KAgBaCl4 (P21/m, No. 11)
functional: r2SCAN+rVV10
ΔE(VB1–VB2): 0.00 eV

Na2MgGeBr6 (R3, No. 146)
functional: r2SCAN+rVV10
ΔE(VB1–VB2): 0.63 eV